| formula | space group | case | method | ionisation energy [eV] |
|---|---|---|---|---|
| BaMg2Se3 | Immm | (001) surface, ending in BaSe over Mg, from the bulk band edges | r²SCAN+rVV10 | 4.43 |